formula	space group	system	theory	remark	result
trigonal CaMg₂S₃(101̄0) slab	P3̄m1	9.8 Å slab	HSE06	-	average nearest-neighbor distance 2.445 Å; slab thickness between the outermost nuclei 8.778 Å; separation of the closest pair of atoms 2.301 Å
monoclinic ordered Zr₀.₅Ti₀.₅I₂	Cm	two-dimensional crystal, layer count 2	r²SCAN+D3(BJ)	-	average nearest-neighbor distance 2.857 Å; thickness between the outermost atoms 11.63 Å; mean interlayer distance 7.388 Å
Ba2SnGe	Amm2	(010) surface, 5.2 Å film	r2SCAN	-	average nearest-neighbor distance 3.062 Å; slab thickness between the outermost nuclei 4.367 Å; separation of the closest pair of atoms 2.821 Å
monoclinic ordered PbS₀.₂Te₀.₈(010) slab	C2/m	4.5 Å slab	HSE06	-	average nearest-neighbor distance 2.930 Å; slab thickness between the outermost nuclei 2.560 Å; separation of the closest pair of atoms 2.699 Å
Cu2STe	I-42d	(110) surface, 5.8 Å film	r2SCAN	-	average nearest-neighbor distance 2.288 Å; slab thickness between the outermost nuclei 4.384 Å; separation of the closest pair of atoms 2.161 Å
BaLa3	P4/mmm	(110) surface, 7.9 Å film	r2SCAN	-	average nearest-neighbor distance 3.587 Å; slab thickness between the outermost nuclei 6.620 Å; separation of the closest pair of atoms 3.372 Å
BaVRuO6	P312	(11-20) surface, 10.2 Å film	HSE06	not the ground state	average nearest-neighbor distance 1.859 Å; slab thickness between the outermost nuclei 10.41 Å; separation of the closest pair of atoms 1.597 Å
tetragonal CuFe₂Hf₃(110) slab	P4/mmm	4.4 Å slab	r2SCAN	-	average nearest-neighbor distance 2.491 Å; slab thickness between the outermost nuclei 2.233 Å; separation of the closest pair of atoms 2.444 Å
tetragonal Co₂RuTa(100) slab	I4/mmm	5.5 Å slab	PBEsol	-	average nearest-neighbor distance 2.529 Å; slab thickness between the outermost nuclei 3.736 Å; separation of the closest pair of atoms 2.495 Å
rhombohedral PScSeZr(112̄0) slab	R3m	5.5 Å slab	r2SCAN	-	average nearest-neighbor distance 2.547 Å; slab thickness between the outermost nuclei 4.030 Å; separation of the closest pair of atoms 2.481 Å
cubic AsFe₃(111) slab	Pm3̄m	6.2 Å slab	PBEsol	-	average nearest-neighbor distance 2.504 Å; slab thickness between the outermost nuclei 4.555 Å; separation of the closest pair of atoms 2.489 Å
ScTe₄	-	thin (100)-oriented layer, approximately 13 Å thick, with Se on the outermost Te sites	PBEsol	-	average nearest-neighbor distance 2.780 Å; thickness between the outermost atoms 9.756 Å; substituent–host NN distance in the slab 2.641 Å
orthorhombic AsFe₅(010) slab	Cmmm	5.9 Å slab	PBEsol	-	average nearest-neighbor distance 2.423 Å; slab thickness between the outermost nuclei 4.028 Å; separation of the closest pair of atoms 2.415 Å
monoclinic AsBaPt₂Sb(010) slab	P2₁/m	6.9 Å slab	r2SCAN	-	average nearest-neighbor distance 2.712 Å; slab thickness between the outermost nuclei 4.971 Å; separation of the closest pair of atoms 2.437 Å
trigonal F₆NiSn₂	P3̄	two-dimensional crystal, layer count 2	r²SCAN+rVV10	-	average nearest-neighbor distance 2.068 Å; thickness between the outermost atoms 6.090 Å; mean interlayer distance 4.316 Å
orthorhombic Co₃CuNb₂(010) slab	Ama2	8.2 Å slab	r2SCAN	-	average nearest-neighbor distance 2.466 Å; slab thickness between the outermost nuclei 6.775 Å; separation of the closest pair of atoms 2.299 Å
orthorhombic La₂N₄W(001) slab	Fddd	16.4 Å slab	HSE06	-	average nearest-neighbor distance 2.026 Å; slab thickness between the outermost nuclei 14.77 Å; separation of the closest pair of atoms 1.855 Å
SrAu4ZnIn	I-4m2	(100) surface, 3.5 Å film	r2SCAN	-	average nearest-neighbor distance 2.840 Å; slab thickness between the outermost nuclei 2.788 Å; separation of the closest pair of atoms 2.677 Å
orthorhombic Ca₂FP(010) slab	Pmmn	8.5 Å slab	r2SCAN	-	average nearest-neighbor distance 2.532 Å; slab thickness between the outermost nuclei 6.530 Å; separation of the closest pair of atoms 2.244 Å
orthorhombic MoNbW₄(110) slab	Amm2	7.8 Å slab	r2SCAN	-	average nearest-neighbor distance 2.602 Å; slab thickness between the outermost nuclei 6.355 Å; separation of the closest pair of atoms 2.515 Å
LaPdAuSn2	P4/nmm	(100) surface, 4.6 Å film	r2SCAN	-	average nearest-neighbor distance 2.765 Å; slab thickness between the outermost nuclei 2.977 Å; separation of the closest pair of atoms 2.684 Å
cubic IrMn₂Si(110) slab	F4̄3m	8.1 Å slab	PBEsol	doubtful	average nearest-neighbor distance 2.442 Å; slab thickness between the outermost nuclei 6.567 Å; separation of the closest pair of atoms 2.387 Å
YRhAl4Ge2	R-3m	(11-20) surface, 10.2 Å film	r2SCAN	-	average nearest-neighbor distance 2.546 Å; slab thickness between the outermost nuclei 8.552 Å; separation of the closest pair of atoms 2.421 Å
MgLa2Al	P4/mmm	(110) surface, 8.0 Å film	r2SCAN	-	average nearest-neighbor distance 3.220 Å; slab thickness between the outermost nuclei 5.707 Å; separation of the closest pair of atoms 3.107 Å
monoclinic F₃OV	P2₁/c	two-dimensional crystal, 1L	r²SCAN+D3(BJ)	-	average nearest-neighbor distance 1.701 Å; thickness between the outermost atoms 4.231 Å; a 4.706 Å; lattice constant b 9.222 Å
MnPt2Zn8	Immm	(010) surface, 3.5 Å film	r2SCAN	not the ground state	average nearest-neighbor distance 2.549 Å; slab thickness between the outermost nuclei 2.694 Å; separation of the closest pair of atoms 2.530 Å
monoclinic Br₄Cs₂F₂Ta(110) slab	C2/m	6.1 Å slab	r2SCAN	-	average nearest-neighbor distance 2.508 Å; slab thickness between the outermost nuclei 3.558 Å; separation of the closest pair of atoms 1.916 Å
monoclinic Al₆P₅Sb(100) slab	C2	11.8 Å slab	HSE06	-	average nearest-neighbor distance 2.370 Å; slab thickness between the outermost nuclei 10.23 Å; separation of the closest pair of atoms 2.327 Å
hexagonal Fe₂Si(101̄0) slab	P6̄2m	16.7 Å slab	r2SCAN	-	average nearest-neighbor distance 2.343 Å; slab thickness between the outermost nuclei 14.95 Å; separation of the closest pair of atoms 2.261 Å
cubic OSn₂Ti₆(111) slab	Fm3̄m	19.1 Å slab	r2SCAN	-	average nearest-neighbor distance 2.296 Å; slab thickness between the outermost nuclei 17.35 Å; separation of the closest pair of atoms 2.047 Å
monoclinic Br₄Cl₂ReTl₂(110) slab	C2/m	23.0 Å slab	HSE06	not the ground state	average nearest-neighbor distance 2.644 Å; slab thickness between the outermost nuclei 21.16 Å; separation of the closest pair of atoms 2.344 Å
rhombohedral As₅BGa₂In₂(112̄0) slab	R3m	4.0 Å slab	r2SCAN	-	average nearest-neighbor distance 2.319 Å; slab thickness between the outermost nuclei 2.897 Å; separation of the closest pair of atoms 1.998 Å